First-principles data

Compound & Symmetry & Case & Method & Remark & Result \\
\hline
Ti6TaMoCu4 & I4/mmm & - & HSEsol & doubtful: the cell and its end members may not have kept one structure & excess enthalpy over a mechanical mixture of P4/mmm Ti$_{3}$MoCu$_{2}$ and P4/mmm Ti$_{3}$TaCu$_{2}$ 47.63 meV/atom \\
BaInAs & Pnma & (001) surface, 9.5 Å film & DFT-LDA & doubtful: it includes the strain energy of another functional's geometry & surface energy 0.64 J/m² \\
RbCrSnSe$_{4}$ & Pm & $\mathrm{V_{Se}}^{0}$ center (site 3 of 4), 28-atom cell, from the pure elements & r2SCAN meta-GGA & - & E$_{form}$ 2.34 eV \\
MoW$_{3}$S$_{6}$ & Pm & - & GFN1-xTB (tight binding) & - & N(E) within ~0.4 eV of E$_{F}$ 0.316 states/eV per atom; excess enthalpy over a mechanical mixture of P21/m Mo$_{2}$S$_{3}$ and P21/m W$_{2}$S$_{3}$ -32.72 meV/atom \\